First-principles data

- c-BP, Ge_P, atoms exchanged with reservoirs of the pure elements: r2SCAN with HSE06 band edges (remark: not checked against measurements) midgap formation energy 1.96 eV, ground-state defect charge for EF − EV = Eg/2 -1 e
- m-ZrO2 (010) slab in vacuum (P21/c, 6 cation layers), adsorbate density 4 H2O/27 Å² on each face: HSE06 on r2SCAN+rVV10 geometries (remark: the same calculation in r2SCAN+rVV10 missed its lab check) surface energy per unit area (mean of both faces, relative to the crystal and free H2O at 0 K) -0.7 J m-2, adsorption energy per H2O relative to the bare film (negative if favorable) -0.844 eV
- InGaZnO4 (amorphous, low density, 4.75 g/cm³), O atom (bonded to 2 In and 1 Ga; 3.83 Å from the defect) at interstitial H (charge +1; as a hydroxyl; nearest metals Ga at 2.4 Å, Zn at 2.6 Å, Ga at 3.2 Å, In at 3.2 Å and Ga at 3.4 Å): r2SCAN (remark: such values missed their lab check; a learned potential made the glass; includes a lasting rearrangement of the glass) ¹⁷O quadrupolar coupling constant C_Q 3.88 MHz, quadrupolar asymmetry parameter ηQ 0.46
- reaction MoCp(CO)(NO)* → MoCp(NO)* + CO* on Mo(111): harmonic transition-state theory on optB88-vdW//rev-vdW-DF2 (remark: the same calculation in rev-vdW-DF2 missed its lab check on barriers; a reactant or product has no intact minimum; further bonds break past the saddle) lg(k_fwd/s⁻¹) at 200 °C 10.8, lg(k_fwd/s⁻¹) at 300 °C 11.1, lg(k_fwd/s⁻¹) at 400 °C 11.3
- [Cu(H2NSO3)(H2O)3] species in an aqueous medium, roughly tetrahedral, singlet, ligand bound by 1 amide N; ligand, in any protonation state: sulfamate: B3LYP-D4/C-PCM with no outer waters O–H distance for the bond involving the most positive hydrogen atom 0.971 Å, vibrational ZPE 300.6 kJ/mol, ligancy of Cu 4
- interstitial H at the coincidence interface of B20 CoSi(001) with Ru(0001), 1 solute per 0.96 nm², 5:15 surface unit cell match, twist angle 11.6°, Ru strain 2.5% and -1.4%: r2SCAN (remark: not checked against measurements; an idealized interface, with no sites tried inside the Ru; the host has moments that may be an artifact; the interface was relaxed in a higher electronic state; the conductor would break within itself first) surface segregation energy of an interstitial solute from bulk CoSi onto the CoSi fracture surface (< 0 when bound) -1.24 eV
- gaseous W(CO)2(NO), name: dicarbonyl(nitrosyl)tungsten: r2SCAN-D4//ωB97X-D3(BJ) (remark: not checked against measurements) vertical ionization potential 7.36 eV, adiabatic ionisation potential (AIP) 7.08 eV, E(neutral) − E(anion) with both at the neutral equilibrium geometry 1.82 eV
- t-HfO2:Be (P42/nmc) with 3.12% Be on the cation sublattice and 1.56% charge-compensating V_O on the O sublattice, εxx = εyy = -2% referred to the polar phase's (001) plane, this phase's own lowest-energy orientation, one SQS realization, Hf31BeO63: HSE06 on r2SCAN+rVV10 geometries (remark: not checked against measurements; the tetragonal cell is distorted, and is tetragonal only on average) computed energy gap (counting any defect levels) 6.0 eV
- tetragonal perovskite BaTiO3, Cr_i: HSE06 (remark: the perfect host is probably unstable at 0 K; a lower state may be missing; this method missed its lab check on levels) free-to-bound emission linewidth at 300 K (electron capture in charge state +3) 0.71 eV
- Cl adatom on Ir(111), 1.7 chlorine atoms per square nanometre, energetically most favourable site: rev-vdW-DF2 height of the chlorine atom over the uppermost atoms of the pristine surface 1.89 Å, Cl–Ir NN distance 2.49 Å, Bader charge on Cl -0.29 e
- beta-Si3N4 [P63/m], Vac_N–P_N pair, in the lowest-energy configuration along its migration path: PBEsol (remark: a rival form or path lies close; not checked against measurements) lowest eigenvalue of the elastic dipole tensor in charge state +1, with the Fermi level at the VBM (positive for lattice expansion) -2.5 eV, P2 (principal elastic dipole components ordered P1 ≤ P2 ≤ P3, positive = expansive), q = +1, EF = E_VBM 14.0 eV, highest principal component of the elastic dipole tensor, P_max (charge state +1, Fermi level at the valence band maximum, positive for expansion of the host) 23.9 eV
- amorphous SiO2 surface with 1.4 free OH/nm², etch step (*O)3Si(OH) + HCl(g) → (*O)3SiCl + H2O(g) (HCl replacing OH), surface Si with pre-reaction bonds to O of 1.62, 1.64, 1.64 and 1.66 Å, of which the 1.62 Å one breaks, lateral cell area 1.45 nm²: transition-state theory on HSE06-D3(BJ)//r2SCAN+rVV10 with a CCSD(T) cluster correction (remark: r2SCAN+rVV10 missed its lab check on barriers; one patch of a glass that a learned potential made; one site of one small amorphous model; other bonds change too; the surface is metastable, as it has a lower form) log10 of the reaction rate per free site in s⁻¹ from the gas phase at 1 Torr and 25 °C -16.5, log10 of the reaction rate per free site in s⁻¹ from the gas phase at 1 Torr and 250 °C -8.6, log10 of the reaction rate per free site in s⁻¹ from the gas phase at 1 Torr and 600 °C -4.3, common logarithm of the rate coefficient in s⁻¹ for crossing the barrier from the adsorbed state at 25 °C -12.2, common logarithm of the rate coefficient in s⁻¹ for crossing the barrier from the adsorbed state at 250 °C -2.0, common logarithm of the rate coefficient in s⁻¹ for crossing the barrier from the adsorbed state at 600 °C 3.5
- single Cr atom on suspended single-layer GaS with one V_S in the top face: rev-vdW-DF2 on r2SCAN+rVV10 geometries (remark: the same calculation in r2SCAN+rVV10 missed its lab check) Eb at the lowest-energy site, relative to the free atom (positive = bound) 3.36 eV, energy of the transition state for crossing the sheet, with the free atom as zero -0.20 eV, most favourable site energy, adatom on the perfect sheet taken as zero -2.27 eV, energy at the through-sheet saddle point with respect to an adatom on the defect-free sheet 0.89 eV
- a-ZrO2/a-Al2O3 stack, O atom (bonded to 3 Al at 1.76 to 1.83 Å; 2.4 Å from the defect's centre; 3.8 Å into the amorphous Al2O3 from the interface) at an O vacancy (charge +2; 3.1 Å into the amorphous Al2O3 from the interface) in a stack: HSE06 ΔSCF (remark: atoms' shifts narrowly missed their lab check; one small model of the interface; includes a wider rearrangement of the stack; atoms move off their sites; the defect has rebonded away from its first site; includes this model's interface dipole) O 1s binding energy shift relative to the average inside the defect-free amorphous ZrO2 1.92 eV
- dissociation of gaseous NbF5(NH3) into NbF5 and NH3: PBE0-D3(BJ)//ωB97X-D3(BJ) (remark: not checked against measurements) D_0 1.15 eV
- amorphous InGaZnO_x (In/Ga/Zn molar ratio 5/1/6), O atom (neighbours Zn at 1.91 Å (which has 4 O), In at 2.12 Å (6 O), In at 2.22 Å (6 O), In at 2.51 Å (6 O)), quenched sample #3, defects: none, rearranged to lower energy, broadening: 1 eV, energy calibration: measured ZnO peak: r2SCAN with half a core hole (remark: not checked against measurements; a learned potential made the glass) peak absorption cross section at the oxygen K edge (1st peak out of 4) 0.95 Mb, O K-edge XAS peak cross-section (peak 2 of 4) 0.95 Mb, O K-edge absorption cross section at the 3rd of 4 peaks 0.99 Mb, O K-edge NEXAFS peak height (absolute cross section, 4th of 4 peaks) 0.41 Mb
- F⁻-mediated splitting of SiH2(GeH3)-GeH3 (SiGe model cluster) at its Si–Ge bond under aqueous conditions, 3 added explicit waters, c(etchant) = 1 mol/L, along the associative path: ωB97M-V/SMD//B3LYP-D4 (remark: this method missed its lab check) electronic energy change on forming the reactant complex from the isolated reactants -21.8 kJ/mol, Eel(TS1, Si-F formation) − Eel(separated reactants) -10.1 kJ/mol, relative electronic energy of the first intermediate (adduct, separated reactants = 0) -14.6 kJ/mol, electronic energy of the second intermediate (bond cleaved, new group on the central atom) relative to the separated reactants 9.4 kJ/mol, electronic energy of the third intermediate relative to the separated reactants (with the bond broken and a new group on the center) 2.4 kJ/mol, electronic energy of the fourth saddle point (hydrogen transfer) measured from the separated-reactant limit 25.7 kJ/mol
- dissociation of adsorbed MoO2Cl2 into MoOCl2* and O* on Si-terminated Mo5Si3(110): harmonic transition-state theory on rev-vdW-DF2 (remark: this method missed its lab check on barriers; the saddle has no imaginary mode on a rigid slab; the barrier may be too low, as DFT didn't follow the whole path; it probably has a faster way to split) lg(k_fwd/s⁻¹) at 200 °C 10.5, lg(k_fwd/s⁻¹) at 300 °C 10.9, lg(k_fwd/s⁻¹) at 400 °C 11.2, log10(k_rev/s⁻¹) at 300 °C, per site at unit coverages 2.1, log₁₀ of the surface reaction probability per collision from the gas phase at 300 °C 0.0
- reaction Al(N(CH3)2)* + H* → Al* + HN(CH3)2* on Al-terminated γ-TiAl(110): harmonic transition-state theory on RPBE//rev-vdW-DF2 base-10 logarithm of the per-site forward rate constant in s⁻¹ at 200 °C and unit coverages -2.1, base-10 logarithm of the per-site forward rate constant in s⁻¹ at 300 °C and unit coverages 0.8, base-10 logarithm of the per-site forward rate constant in s⁻¹ at 400 °C and unit coverages 2.8, log10(k_rev/s⁻¹) at 300 °C, per site at unit coverages 6.4
- wurtzite ZnO alloyed with Mg at 50% of the cation sites, (0001) film, εxx = εyy = 0%, single SQS cell (Zn24Mg24O48), lowest unconstrained switching pathway found, 48 f.u. switched: PBEsol (remark: not checked against measurements) energy barrier to polarisation reversal, ΔEb 52.6 meV per formula unit
- O vacancy with two H inside, in amorphous InZnO (cation ratio In:Zn = 2:1), site-averaged value: HISS (remark: a learned potential made the glass; not checked against measurements; in r2SCAN it would probably ionise first at some sites) lowest Em for one H jump from metal to metal, charge 0 1.02 eV
- one K atom on free-standing graphene with a four-atom hole (one C and its three neighbours): rev-vdW-DF2 on r2SCAN+rVV10 geometries (remark: the same calculation in r2SCAN+rVV10 missed its lab check) Eb at the lowest-energy site, relative to the free atom (positive = bound) 2.80 eV, energy of the transition state for crossing the sheet, with the free atom as zero 0.39 eV, most favourable site energy, adatom on the perfect sheet taken as zero -1.55 eV, energy at the through-sheet saddle point with respect to an adatom on the defect-free sheet 1.63 eV
- zinc-blende GaAs [F-43m], Cl on As's site, charge +2, no free-carrier scattering, 1e20 defects/cm³: HSE06 (partly with r2SCAN force constants) + T-matrix and Boltzmann transport (remark: the same calculation in r2SCAN missed its lab check on dopants that give free carriers; the defect's scattering is probably a little low; rough, as a distortion around the defect is nearly unstable) κL (300 K, defect IFC perturbation only) 21.4 W m⁻¹ K⁻¹
- amorphous HfO2 on amorphous Al2O3, O atom (bonded to 3 Al at 1.80 to 1.86 Å; 4.1 Å from the defect's centre; 2.8 Å into the amorphous Al2O3 from the interface) at interstitial H (charge -1; 0.1 Å into the amorphous HfO2 from the interface) in a stack: PBEsol ΔSCF on HSE06 geometries (remark: atoms' shifts narrowly missed their lab check; one small model of the interface; includes a wider rearrangement of the stack; the band offset between the layers probably has the wrong sign) O 1s binding energy shift relative to the average inside the defect-free amorphous HfO2 0.46 eV, initial-state contribution to the O 1s core-level shift relative to the mean line position inside defect-free amorphous HfO2 -0.55 eV, core-hole relaxation contribution to the O 1s chemical shift vs. the defect-free a-HfO2 interior average 1.01 eV